First-principles data

chalcopyrite InCuSe2 (#122) by GGA-PBE => formation enthalpy -0.4 eV atom⁻¹ [observed: formation enthalpy -200 kJ/mol]